Calculated properties

| compound | symmetry | case | functional | volume per atom [Å^3/atom] |
|---|---|---|---|---|
| Si3O5F2 | Ama2 | - | DFT (r2SCAN) | 23 |
| NaLi2VO4 | Pmn2_1 | - | DFT-PBE | 12 |
| Li5ScS4 | R-3m | no spin | DFT (r2SCAN) | 17 |
| Na6UMg2P | Pmmn | - | DFT (r2SCAN) | 33 |
| Cu2Mn2OSe2 | I4/mmm | - | DFT (r2SCAN) | 16 |
| NaYCl4 | P2/m | - | r²SCAN+rVV10 | 27 |
| RhPSe | P213 | - | r²SCAN+rVV10 | 16 |
| ZrS2Br2 | C2/m | - | r²SCAN+rVV10 | 26 |